| Formula | Space group | Theory | Density ρ [g/cm³] | Formation energy with respect to competing phases [meV per atom] |
|---|---|---|---|---|
| TbInSiO₅ | C2/c | r²SCAN | 6.15 | 6 |